Calculated properties

crystal; case; theory; remark; result
HfO₂(-111) (monoclinic, hydroxylated, 2.3 terminal OH nm⁻² + 2.3 bridging OH nm⁻²); C atom (bonded to 2 F and C) of intact adsorbed hexafluorobutadiene, at a coverage of 0.76/nm²; r2SCAN on r2SCAN+rVV10 geometries; a bond of the surface opens; "Bader charge on C in the ground state 0.96 e; Bader charge of C with the core hole (hole charge included) 0.24 e; increase in the adsorbate's Bader electron population with the core hole (an overestimate of the charge transfer) 0.19"
the reaction Ru(CH2CHCH2)2(cod)(g) + 28 O3(g) → Ru(s) + 14 CO2(g) + 11 H2(g) + 28 O2(g); cod: 1,5-cyclooctadiene; rev-vdW-DF2; this method missed its lab check, putting depositions too far uphill; "reaction energy (electronic) -91.49 eV; free energy change of the reaction at 200 °C, 1 bar of each gas -108.81 eV; free energy change of the reaction at 300 °C, 1 bar of each gas -112.11 eV; free energy change of the reaction at 400 °C, 1 bar of each gas -115.37 eV"
gas-phase dissociative electron attachment e⁻ + Rh(MeCp)(C4H6) → Rh(MeCp)⁻ + 1,3-C4H6; ligand: butadiene; r2SCAN-D4//ωB97X-D3(BJ); not checked against measurements; thermochemical threshold at 0 K 2.80 eV
amorphous In-Ga-Zn-O (In:Ga:Zn = 4:2:3); "O atom (bonded to 1 In, 1 Ga and 1 Zn; 2.89 Å from the defect) at interstitial H (charge -1; as H on metal; nearest metals In at 1.9 Å, In at 1.9 Å, Zn at 3.5 Å, Zn at 3.5 Å and In at 3.6 Å)"; HSE06 on r2SCAN geometries; "such values missed their lab check; a learned potential made the glass; usually not the lowest form at this charge; includes a lasting rearrangement of the glass"; ¹⁷O quadrupolar coupling constant C_Q 3.57 MHz
the reaction CCHC(O)CHC* → CCHCO* + CHC* on Rh(211); -; RPBE//rev-vdW-DF2; -; forward activation barrier from the adsorbed reactant 0.61 eV
SiF₃–CH₃ + H₃O⁺(aq) (Si–C acid hydrolysis, low-k OSG cluster model); 3 additional explicit water molecules, 1 M etchant, associative mechanism; DLPNO-CCSD(T)/CBS//B3LYP-D4 plus ωB97M-V/SMD solvation; "this method missed its lab check; the change with temperature is unreliable; probably too high, as the hydronium must stay beside the bond"; "log10(k_Eyring/s⁻¹) per bond at 80 °C with 1 mol/L etchant -18.3; log10(k_Eyring/s⁻¹) per bond at 160 °C with 1 mol/L etchant -14.5"
low-density a-InGaZnO₄ model with ρ = 4.75 g·cm⁻³; "O atom (bonded to 1 In, 1 Ga and 1 Zn; 3.13 Å from the defect) at an O vacancy (charge 0; the missing O was bonded to 1 In, 1 Ga and 1 Zn; nearest metals In at 1.6 Å, Ga at 1.7 Å, Zn at 1.8 Å, In at 3.7 Å and Zn at 4.0 Å)"; LAK on r2SCAN geometries; "such values missed their lab check; a learned potential made the glass"; ¹⁷O quadrupolar coupling constant C_Q 4.40 MHz
GaN; Ni atom occupying a Ga lattice site, spin magnetic moments of 3 and 2 μB in charge states 0 and -1, respectively; HISS; such barriers missed their lab check, and real ones can be far lower; "Marcus barrier height for electron trapping at the defect with charge 0 1.29 eV; ΔE_b for h⁺ capture (Marcus), initial charge state -1 0.45 eV"
organosilicate glass (SiCOH) in porous form (methyl:Si = 2:3, cell formula Si₂₇C₁₈O₄₅H₅₄); reaction Si-O + H2 → Si-H + H-O of one molecule with one Si-O bond, in the pre-reaction complex at one 1.62 Å bond selected for its low-energy transition state, attacked Si coordinated to 3 O and 1 C, leaving O to 2 Si at 136° to that bond; r2SCAN+rVV10; the glass is a bond-switching model; "distance between the attacked Si and the leaving O 1.63 Å; distance of the molecule's attacking hydrogen atom from the attacked silicon atom 7.43 Å; distance between the attacking H of the molecule and the transferred H 0.75 Å; distance between the leaving O and the transferred H 6.10 Å"
reaction Ir(cyclo[CCH2CH2CHCHCH2CH2CH])* → Ir* + cyclo[CCH2CH2CHCHCH2CH2CH]* on Ir(111) precovered with 3.9 O per nm²; supercell area of 1.03 nm²; harmonic transition-state theory on r2SCAN+rVV10//rev-vdW-DF2; "the same calculation in rev-vdW-DF2 missed its lab check on clean surfaces' barriers; the saddle has no imaginary mode on a rigid slab; the layer rearranges into a higher form than its reference, and a lower one may exist; the barrier may be too low, as DFT didn't follow the whole path; DFT didn't follow the whole path"; "log10 of the rate constant of the forward reaction in s⁻¹ at 200 °C -9.1; log10 of the rate constant of the forward reaction in s⁻¹ at 300 °C -5.2; log10 of the rate constant of the forward reaction in s⁻¹ at 400 °C -2.5; 300 °C reverse rate constant per site at unit coverages, log10(k/s⁻¹) 1.9"
the reaction Al(CH3CH(CH2)CH3)3Br* → Al(CH3CH(CH2)CH3)3* + Br* on Al/Sc-terminated Al3Sc(111); -; optB88-vdW//rev-vdW-DF2; this method puts whole depositions too far uphill; reaction energy for separately adsorbed reactants and products -0.28 eV
SiHN(CH₃)₂(ads) → SiN(CH₃)₂(ads) + H(ads) on the Mo(111) surface; -; harmonic transition-state theory on optB88-vdW//rev-vdW-DF2; the same calculation in rev-vdW-DF2 missed its lab check on barriers; "log10 of the rate constant of the forward reaction in s⁻¹ at 200 °C 11.5; log10 of the rate constant of the forward reaction in s⁻¹ at 300 °C 11.8; log10 of the rate constant of the forward reaction in s⁻¹ at 400 °C 12.0; 300 °C reverse rate constant per site at unit coverages, log10(k/s⁻¹) 8.8"
the aqueous cleavage of the Si-Si bond of SiH(OSiH3)(SiH3)-SiH3 (a cluster model of silicon's native oxide) by F⁻; 3 further explicit waters, etchant at 1 mol/L, an alternative to the lowest path found, associative path; DLPNO-CCSD(T)/CBS//B3LYP-D4 plus ωB97M-V/SMD solvation; "this method missed its lab check; rough, as a constrained structure stands in for a saddle"; largest free energy barrier at 25 °C measured from the reactants or any preceding minimum 83.3 kJ mol⁻¹
gaseous Si(vinyl)2; name: divinylsilicon; binary-encounter-Bethe (BEB) theory on Hartree-Fock orbitals with an ωB97M-V threshold; not checked against measurements; "k_ion (Maxwellian electrons, k_BT = 2 eV) 8e-16 m³/s; k_ion (Maxwellian electrons, k_BT = 3 eV) 4.9e-15 m³/s; k_ion (Maxwellian electrons, k_BT = 5 eV) 2.5e-14 m³/s; k_ion (Maxwellian electrons, k_BT = 10 eV) 1.1e-13 m³/s"
isolated Sb⁰–Xe⁰ atom pair; lowest state identified, negative values mean the xenon end is negative; scalar-relativistic r2SCAN; -; "dipole moment μ at an interatomic distance of 0.35 Å 0.44 D; dipole moment μ at an interatomic distance of 0.4 Å 2.10 D; dipole moment μ at an interatomic distance of 0.45 Å 0.37 D; dipole moment μ at an interatomic distance of 0.5 Å -0.05 D; dipole moment μ at an interatomic distance of 0.6 Å 0.15 D; dipole moment μ at an interatomic distance of 0.7 Å 0.49 D"
isolated H⁰–Cd⁰ atom pair; lowest electronic state found, relative to the separated-atom limit; scalar-relativistic r2SCAN; not checked against measurements; "E_int at R = 0.05 Å 9011.5 eV; E_int at R = 0.07 Å 5628.7 eV; E_int at R = 0.1 Å 3274.5 eV; E_int at R = 0.125 Å 2262.2 eV; E_int at R = 0.15 Å 1643.7 eV; E_int at R = 0.2 Å 971.9 eV"